{"formula": "α-cristobalite SiO2(101) with a single-silanol density of 4.9 nm⁻²", "case": "reaction Mg-O-H* + ZnEt2 → Mg-O-ZnEt* + C2H6 (next cycle's ligand exchange; following O-H* + MgCp2 → O-Mg(C5H5)* + CpH and then O-Mg(C5H5)* + H2O → O-Mg(OH)* + CpH; the grafted Mg is bonded to two O and one OH of the surface), 1.63 nm² supercell", "xc": "r2SCAN+rVV10", "remark": "other bonds change too; the starting surface has a lower form", "final-state Zn–O bond length (new bond) [angstrom]": 1.93}